DFT results

formula, case, theory, remark, soft-mode frequency along a [cm-1], soft-mode frequency along b [cm-1], soft-mode frequency along c [cm-1], soft-mode share of the ionic permittivity along a, soft-mode share of the ionic permittivity along b, soft-mode share of the ionic permittivity along c
(001)-oriented BaTiO3/BaSnO3 perovskite superlattice, "2 and 2 cation planes in turn, stress-free, space group Amm2, pseudocubic axes a ≤ b", LDA, the same calculation in r2SCAN+rVV10 missed its lab check; its symmetry isn't settled, 165, 165, 144, 0.10, 0.10, 0.24
rutile TiO2 with 1 Ti replaced by P and 1 O by N in a supercell of 16 formula units, "space group Cm, lowest-energy configuration sampled, fully relaxed at zero pressure, a ≤ b in the parent rutile frame", PBEsol, "the same calculation in r2SCAN+rVV10 missed its lab check; the rutile cell is partly reconstructed; the rutile cell can't hold a distortion that may lower it; the cell is polar, so this may be a frozen ferroelectric's response; undoped rutile TiO2 comes out much too soft", 89, 89, 73, 0.12, 0.10, 0.34